Cu2CrS4 (space group P-42m, #111) by rVV10 -> GH 15.87 GPa, E_Hill 40.85 GPa, C11 106.4 GPa, C12 17.45 GPa, C13 10.23 GPa, C33 36.55 GPa
MgCdHgS3 (space group Imm2, #44), (010) surface, 4.1 Å thin film by r2SCAN+rVV10+SOC -> electron affinity 3.86 eV
Au8CuGe2 (space group C2/m, #12) by PBEsol -> closest atom–atom distance 2.651 angstrom
In4GaP5 (space group I-4, #82) by PBEsol -> bulk modulus K 70 GPa
TiCr2 (space group Fd-3m), Y substituting for Ti, 1 in 8 by optB88-vdW -> average DOS within approximately ±0.4 eV of the Fermi level 0.825 states/eV per atom
Hf2FeCo3Ni3 (space group P1) by OFR2 (remark: doubtful: it includes the strain energy of another functional's geometry) -> E_mix (ref. Hf2FeCo6 and Hf2FeNi6, both C2/m) 15.34 meV per atom
ZrReS4 (space group C2/m, #12) by r2SCAN -> average DOS within approximately ±0.4 eV of the Fermi level 0.398 states/eV per atom
ZrMnP (space group Pnma, #62), (010) surface, 7.2 Å thin film by HSE12 (remark: doubtful: it includes the strain energy of another functional's geometry) -> surface energy γ 1.71 J m-2
Cu3Nb2O8 (space group P-1, #2), beryllium substituting for copper (site 1 of 2), 1 of 6 replaced by BEEF-vdW (remark: not the ground state) -> net magnetic moment of the simulation cell (spin only) 4.961 Bohr magnetons, maximum local spin moment 0.586 Bohr magnetons
TiZrTaSe6, Sn substituting for Ti in a sheet, 1 in 4 by PBEsol -> ΔE_sub 2.89 eV
HfSnS4 (space group P21/m) by SevenNet-0+D3(BJ) (machine-learned potential) -> mean atomic volume 21.8 Å³/atom
HfSnS3Se (space group Imm2, #44) by HSE06 -> cell parameter a 7.344 angstrom, cell parameter along the b axis 7.491 angstrom, unit-cell edge length c 10.69 angstrom, crystal density 5.334 g/cm³, average nearest-neighbor distance ⟨dNN⟩ 2.571 angstrom, closest atom–atom distance 2.545 angstrom